First-principles data

Within r2SCAN, the Σ3 asymmetric tilt GB in fcc Ir, (331) plane of one grain facing (5 5 11) of the other, tilt axis [1-10] is found to have a largest cavity radius, center to nearest nucleus of 2.08 Å. the 9-cation-layer α-Al2O3(10-10) slab (corundum, R-3c) in vacuum (pristine surface, indexed using lattice parameters 4.8, 4.8 and 13.0 Å) was studied in r²SCAN+rVV10 (remark: the same calculation in HSE06 missed its lab check; the k-mesh can miss a band edge), where its IP (bulk VBM, average of both sides) equals 7.89 eV. The band of the scissor of OH2 bonded to Zr (3 modes per cell) on ZrO2(-111) (monoclinic, hydroxylated, terminal OH 2.3/nm², bridging OH 2.3/nm², H2O 2.3/nm²) (simulation cell of 1.3 nm²) was studied in rev-vdW-DF2 (remark: not checked against measurements), where its IR intensity per cell from the dynamic dipole normal to the surface equals 12 km/mol. Hf0.5Zr0.5O2 (polar orthorhombic Pca2₁) doped with Sr on 6.25% of the cation sublattice and charge-balanced by vacancies on 3.12% of O sites (no applied stress, one quasirandom Hf15Zr15Sr2O62 supercell, single-domain homogeneous reversal by way of the T phase (P4_2/nmc)) was studied in r²SCAN+rVV10 (remark: not checked against measurements; the tetragonal structure is distorted; the reversed state isn't stable), where its activation energy to reach the tetragonal phase equals 35.4 meV per formula unit. interstitial F at the Al3Sc(111)/Ru(0001) coincidence interface (one solute atom per 0.87 nm², with Ru strained 2.7% and 2.7% to fit a 3:13 surface-cell match at 16.1° rotation) was studied in RPBE (remark: the same calculation in r2SCAN missed its lab check; an idealized interface, with no sites tried inside the Ru; the conductor would break within itself first), where its ΔW_sep per solute atom (Rice-Wang), solute on the Ru fracture surface, negative for embrittlement equals -0.42 eV. Within ωB97M(2)//PBE0-D3(BJ), the gas-phase reaction HfCl3(NHMe) → HfCl3 + NHMe (remark: not checked against measurements) is found to have a bond strength as the dissociation enthalpy at T = 298 K of 426.1 kJ mol⁻¹. gaseous Ga(NCO) (name: (isocyanato)gallium) was studied in ωB97M-V//ωB97X-D3(BJ) (remark: not checked against measurements), where its vertical ionization energy equals 10.47 eV, its AIE equals 9.86 eV, its vertical electron affinity EA_v equals 0.15 eV, its adiabatic electron affinity equals 0.29 eV and its E(neutral) − E(anion) at the anion's equilibrium geometry equals 0.39 eV. Within transition-state theory on r²SCAN+rVV10, the reaction Si-H* + Hacac → Si-acac* + H2 (Hacac = acetylacetone (enol)) on Si(100)-(2×1):H with one H per dimer atom (1.18 nm² slab cell, gas phase at 10 Pa) (remark: not checked against measurements) is found to have a log10 of the prefactor of desorption of the gaseous product in s⁻¹ at 250 °C of 12.4 and a log10 k in s⁻¹ for the product desorption step at 250 °C of 12.6. Within r²SCAN with HSE06 band edges, hydrogen at the nitrogen position (HN) in β-silicon nitride (2c Wyckoff site, 3 Si neighbors, mean distance 1.73 Å) is found to have a maximum stable charge state of 2 e and a lowest thermodynamically stable charge state of -2 e. Antimony at the silicon position (SbSi) in zircon-type hafnium silicate was studied in DD-RSH-CAM (remark: a charge may not be stable; this method missed its lab check), where its (1+/0) CTL above the VBM equals 5.14 eV, its donor ionization energy (1+/0) equals 3.72 eV, its acceptor ionization energy (0/1-) equals 5.17 eV and its (0/1-) CTL below the CBM equals 3.69 eV. Within TASK on r²SCAN geometries, Ge (Fd-3m) with Sb on 0.463% of the Ge sites (2.0×10²⁰ cm⁻³) (periodic array of neutral dopants, at the undoped r2SCAN lattice, no spin-orbit coupling, conduction band edge taken at L) (remark: the same calculation in HSE06 missed its lab check; the band edge that is followed isn't the host's outermost in this method) is found to have a calculated bandgap shift upon doping, measured between the host-like band edges of -0.006 eV. Within HSE06, an O atom (bonded to 3 Al at 1.81 to 1.97 Å; 3.2 Å into the amorphous Al2O3 from the interface at the N face (000-1) of Al0.25Ga0.75N) in a stack of (0001) Al0.25Ga0.75N capped with Al2O3 (remark: one small model of the interface; the glass has partly ordered) is found to have an IAO atomic charge of oxygen in the electronic ground state of -0.89 e.